With PBEsol, we obtain for Pd2PtSnTe4 (space group P-1) (2 + 2 superlattice) a mean distance from Sn to its 6 nearest neighbours of 2.907 Å.